First-principles data

- cubic boron nitride, defect pair of a B vacancy defect and a C-on-B substitution, q = +1, S = 3/2, approximate Cs symmetry: HSE06 total net spin on boron atoms -0.04 electrons, total net spin on carbon atoms -0.01 electrons, total net spin on nitrogen atoms 3.05 electrons